First-principles data

hexagonal Sr(10-10) deposited on orthorhombic Pd2B(110)
functional: r2SCAN+rVV10
work per unit area to separate the interface into two free surfaces: 2.36 J m-2
d_min (film–substrate): 2.81 Å
contact potential across the interface: -1.74 eV

hexagonal WB2(10-12) deposited on tetragonal Ba2SnO4(001)
functional: r2SCAN+rVV10
remark: this method failed a lab check: work of separation
work per unit area to separate the interface into two free surfaces: 1.34 J m-2

Al2O3(01−12) (corundum type) covered by Pd(001)
functional: r2SCAN+rVV10
remark: this method failed a lab check: a work of adhesion's change between two substrates
reversible work per unit area to separate the interface into two free surfaces: 1.49 J m-2
metal–substrate work of adhesion W_a (not exceeding 2σ_metal): 1.49 J m-2
Young–Dupré contact angle: 107 deg
experimental value: Pd on Al2O3: work of adhesion 0.735 J/m² (liquid metal, at metal's melting point)

monoclinic AlGa3N4(010) [wurtzite (11-20)] deposited on columbite MgNb2O6(100)
functional: r2SCAN+rVV10
work per unit area to separate the interface into two free surfaces: 1.62 J m-2
d_min (film–substrate): 1.90 Å
interface dipole potential step ΔV: 1.81 eV

hexagonal La(0001) deposited on tetragonal Sr4As2O(101)
functional: r2SCAN+rVV10
remark: this method failed a lab check: work of separation
work per unit area to separate the interface into two free surfaces: 1.04 J m-2

tetragonal NaMgAs(001) deposited on TiO2(100) (P4_2/mnm)
functional: r2SCAN+rVV10
work per unit area to separate the interface into two free surfaces: 0.531 J m-2
d_min (film–substrate): 2.40 Å
interface dipole potential step ΔV: -2.52 eV

monoclinic TiS3(10-1) deposited on tetragonal CuAlS2(101)
functional: r2SCAN+rVV10
work per unit area to separate the interface into two free surfaces: 0.394 J m-2
d_min (film–substrate): 2.22 Å
interface dipole potential step ΔV: -0.307 eV

δ-NbN(100) deposited on β-Ba2TiO4(001)
functional: r2SCAN+rVV10
remark: this method failed a lab check: work of separation
work per unit area to separate the interface into two free surfaces: 0.849 J m-2